indium zinc oxide (amorphous, 1 In per 1 Zn), Zn atom (neighbours O at 1.86, 1.87 and 1.95 Å; nearest metal Zn at 2.56 Å; 2.09 Å from the defect) at an O vacancy (charge +2; the missing O was bonded to 1 In and 2 Zn; nearest metals Zn at 2.1 Å, Zn at 2.1 Å, In at 2.5 Å, In at 3.4 Å and Zn at 3.5 Å) | LAK on r2SCAN geometries (remark: such values missed their lab check; a learned potential made the glass) | ⁶⁷Zn quadrupolar coupling constant C_Q 49.3 MHz | quadrupolar asymmetry parameter η_Q 0.45
Si2H6 adsorbed on Si-terminated tetragonal MoSi2(112) precovered with 3.6 (Cp) per nm², in-plane cell area 1.65 nm² | RPBE//rev-vdW-DF2 (remark: the same calculation in rev-vdW-DF2 missed its lab check on clean surfaces; the search may have missed a lower arrangement of the layer) | E_ads (negative if bound) 0.25 eV
amorphous mixed oxide of indium, gallium and zinc in the atomic proportions 2:3:1, In atom (with a share of the trapped electrons; neighbours O at 2.17, 2.21, 2.23 and 2.28 Å; nearest metal In at 2.85 Å; 1.71 Å from the defect) at an O vacancy (charge 0; the missing O was bonded to 3 In and 1 Ga; nearest metals In at 1.7 Å, In at 2.3 Å, Ga at 2.5 Å, Ga at 2.8 Å and In at 2.8 Å) | HSE06 on r2SCAN geometries (remark: such values missed their lab check, which had only other elements; a learned potential made the glass) | ¹¹⁵In quadrupole coupling C_Q (eQV_zz/h) 293 MHz | quadrupolar asymmetry parameter η_Q 0.37
Ta(110) surface, no adsorbates or surface termination groups, reaction F* + BF2* → BF3 (ligand's removal by a reducing agent's fragment; following BF3 → BF2* + F*; the grafted B is bonded to three Ta of the surface), A = 1.23 nm² per surface cell | transition-state theory on r2SCAN+rVV10 (remark: not checked against measurements; the products lie above the transition state) | base-10 logarithm of the barrier-crossing rate constant in s⁻¹ at 100 °C 1.4 | base-10 logarithm of the barrier-crossing rate constant in s⁻¹ at 200 °C 3.7 | base-10 logarithm of the barrier-crossing rate constant in s⁻¹ at 300 °C 5.1 | base-10 logarithm of the barrier-crossing rate constant in s⁻¹ at 400 °C 6.2
Ta4N5 [I4/m], calcium-on-tantalum substitution | DFT-r2SCAN | QTAIM atomic charge q(Ca) 1.34 e | Ca magnetic moment 0 μ_B | defect relaxation volume 6.2 Å³ | nearest Ca–N separation 2.22 Å
SiH2Cl2 on unpassivated TiC(100), associative (non-dissociative) adsorption at 0.82 nm⁻² | r2SCAN+rVV10 in VASP (remark: this method missed its lab check; at best metastable, as a reacted form is lower in r2SCAN+rVV10) | adsorption energy E_ads (negative = exothermic) -1.46 eV
HfSiO4 [I41/amd], Si on Hf's site next to Si on Hf's site, charge +1, spin 1/2, about C1 symmetry, nucleus: O with 1 Si at 1.70 Å and 1 Hf at 2.35 Å, with the most spin | DD-PBE0 on HSE06 geometries | a_iso(¹⁷O) -42.2 MHz | electron–nuclear dipolar coupling constant T for ¹⁷O (A∥ = A_iso + 2T) -132 MHz | oxygen-17 quadrupole coupling constant (QCC) -15.0 MHz | ∫(ρ↑ − ρ↓) dV over the atom's Voronoi cell 0.896 electrons
beta-silicon nitride, gallium-on-silicon substitution, charge q = 0, spin moment 1 μ_B, n_def = 1×10²⁰ cm⁻³, orientationally averaged | HSE06 (partly with r2SCAN force constants) + T-matrix and Boltzmann transport (remark: the same calculation in r2SCAN missed its lab check; leaves out scattering by the defect's spin or reorientation; may not be converged in the phonon mesh; this method makes the pure crystal's conductivity far too high) | 200 K lattice thermal conductivity 115 W/(m K) | 400 K lattice thermal conductivity 63.8 W/(m K) | 600 K lattice thermal conductivity 46.3 W/(m K)